| formula | space group | system | theory | remark | result | measured |
|---|---|---|---|---|---|---|
| Ca4Cu8PbGeAs6 | I-42m | - | PET-OMAD-S (machine-learned potential) | - | volume 18 Å³ per atom | - |
| orthorhombic Al6PdCo5 | Cmmm | - | r²SCAN | - | volume 12 Å³ per atom | - |
| CoIr4Zn | P4/mmm | on the lattice of CoPt4Zn | PBEsol+DMFT | - | largest lasting moment of a d shell in the paramagnet 0.747 μB; largest instantaneous moment of a d shell 1.626 μB; mass enhancement of the quasiparticles 1.490 | - |
| Ba6Zn2CdIn3 | Immm | - | optB88-vdW | doubtful: it includes the strain energy of another functional's geometry | formation energy -0.4 eV per atom | - |
| monoclinic carbon (C) | C2/m | +1% uniaxial strain along [100], other dimensions held | r²SCAN | - | hole mass (harmonic mean over directions) 0.503 m_e; energy relative to the unstrained cell 2.085 meV/atom; uniaxial stress, positive in tension 11.34 GPa | C (diamond, Fd-3m): hole mass = 1.1 m_e (single crystal, 1e+16 carriers per cm³, 300 K, type IIb, p-type, optical) |
| orthorhombic LiNa3O4 | Amm2 | - | r²SCAN | doubtful: it relaxed to a cell whose proportions differ from the given one's by over 8% | volume 13 Å³ per atom | - |
| tetragonal Ga3AlMg4Ba4 | I4mm | +0.75% uniaxial strain along [110] | r²SCAN | - | mean transverse strain -0.186 % | - |
| Ni3HgAl2 | P4/mmm | - | HSE | - | calculated band gap 0.0 eV | - |
| In2O3 | Pbcn | - | PBE0 | - | calculated band gap 3.2 eV | In2O3 (bixbyite): band gap = 2.7 eV (approximate, at zone centre, ARPES) |
| trigonal MgSr2H6 | P-3m1 | +2% uniaxial strain along [11-20], other dimensions held | PET-MAD-S 1.6+D3(BJ) (machine-learned potential) | - | energy relative to the unstrained cell 1.410 meV/atom; uniaxial stress, positive in tension 1.874 GPa | - |
| In4GaAlAs6 | Cm | - | TPSS | - | formation energy -0.3 eV per atom | - |
| hexagonal Zn2PtGe | P63/mmc | - | GGA-PBEsol | - | volume 16 Å³ per atom | - |
| hexagonal NbZr3Sb2As2 | P-6m2 | - | SevenNet-0 (machine-learned potential) | - | elastic constant C44 55.75 GPa; Poisson's ratio (Hill average) 0.395; longitudinal speed of sound in a polycrystal 4.156 km/s; transverse speed of sound in a polycrystal 1.734 km/s; elastic Debye temperature 208.9 K | - |
| rhombohedral CdBaPCl | R3m | - | GGA-PBEsol | - | hole mass (harmonic mean over directions) 0.331 m_e; elastic constant C11 72.09 GPa; elastic constant C12 21.07 GPa; elastic constant C13 8.17 GPa; elastic constant C33 15.47 GPa | - |
| TiCo5 | F-43m | +2.25% biaxial strain in the (001) plane, other dimensions held | GGA-PBEsol | doubtful | magnetic moment 1.1 μB per atom | - |
| rhombohedral Cu3K2RbP2 | R-3m | +2.25% uniaxial strain along [11-20] | HSE | - | volume 25 Å³ per atom | - |
| tetragonal GeH8 | I-4m2 | at 1 GPa | DD-RSH-CAM | - | calculated band gap 10.2 eV | - |
| orthorhombic CrPSiO | Pmc21 | spins parallel | GGA-PBEsol | - | density of states within about 0.4 eV of the Fermi level 0.472 states/eV per atom; spin polarisation near the Fermi level -10.10 %; largest spin moment on one atom 3.273 μB | - |
| tetragonal RhMo3V4 | P4/mmm | - | TM | - | density of states within about 0.2 eV of the Fermi level 0.901 states/eV per atom | - |
| Ta4VCo5 | P4/mmm | - | GGA-PBEsol | doubtful | magnetic moment 0.0 μB per atom | - |
| monoclinic Al3InN3Sb | Cm | - | HISS | - | density of states within about 0.2 eV of the Fermi level 0.101 states/eV per atom | - |
| cubic MnRb2Cl6 | Fm-3m | spins tetrahedral | GGA-PBEsol | - | largest spin moment on one atom 2.841 μB; energy relative to the parallel start -5.255 meV per Mn atom | - |
| tetragonal PtIrFe6Ti8 | I4/mmm | -3% biaxial strain in the (110) plane, other dimensions held | PET-MAD-S 1.6 (machine-learned potential) | - | energy relative to the unstrained cell 31.30 meV/atom; mean in-plane stress, positive in tension -13.26 GPa | - |
| monoclinic GaAlTeSSe | Pc | - | r²SCAN | - | lattice constant a 8.147 Å; lattice constant b 9.779 Å; lattice constant c 7.266 Å; density 3.861 g/cm³; mean distance to the nearest neighbour 2.379 Å; β of the conventional cell 94.73 ° | - |
| orthorhombic IrCo5Ti6 | Immm | - | GGA-PBEsol | - | magnetic moment 0.4 μB per atom | - |
| rhombohedral ZnCu2IrSc4 | R-3m | - | r²SCAN | - | formation energy -0.6 eV per atom | - |
| LaFI2 | R3m | - | rev-vdW-DF2 | - | bulk modulus 26 GPa | - |
| cubic Sr6N2BiAs | Fm-3m | - | r²SCAN | - | hole mass (harmonic mean over directions) 0.247 m_e | - |
| trigonal PoBiBr | P3m1 | +3% uniaxial strain along [11-20], other dimensions held | r2SCAN+rVV10 | - | onset of strong absorption (10 per μm) 1.834 eV; reflectance at 589 nm 41.77 %; refractive index at 589 nm 4.496; extinction coefficient at 589 nm 0.824; refractive index at 193 nm 0.653; extinction coefficient at 193 nm 1.230 | - |
| Cu3AgNb4O12 | P1 | at 7.5 GPa | HSE | - | calculated smallest direct gap 2.099 eV | - |
| orthorhombic C2N2S3 | Pnma | at 2 GPa | optPBE-vdW | - | hole mass (harmonic mean over directions) 2.184 m_e | - |
| monoclinic BiCaSe2Br | C2/m | +1.5% biaxial strain in the (001) plane | GLLB-SC | - | electron effective mass 0.35 electron masses | - |